At the r2SCAN ΔSCF on r2SCAN+rVV10 geometries level, a surface Ge atom (bonded to Cl and 3 Si; 2.1 Å below the surface's top heavy atom) of Si0.5Ge0.5(100)-(2×1), with one Cl on each dimer atom (remark: one random arrangement of the alloy; a 3p hole stands in for the 3d one) shows a binding energy Eb of the germanium 3d5/2 level with respect to the vacuum level on a scale anchored to one measured peak of 35.52 eV, a ΔEB(Ge 3d5/2) relative to the substrate line of 0.54 eV, an initial-state part of BE(Ge 3d5/2) − BE(substrate Ge 3d5/2) of 0.32 eV and a final-state (screening) contribution to the Ge 3d5/2 binding energy shift from the substrate line of 0.22 eV.